DFT results

H loss from cyclo[CH(O)CHCHCHCH]* to the surface, giving cyclo[CCHCH(O)CHCH]* + H*, on Ru(10-11) / RPBE//rev-vdW-DF2 / activation energy (Ea) relative to the adsorbed reactant state 0.62 eV
reaction MoO(PhEt)* → Mo(PhEt)* + O* on Mo(111), PhEt: ethylbenzene / rev-vdW-DF2 (remark: this method missed its lab check) / activation energy (Ea) relative to the adsorbed reactant state 0.81 eV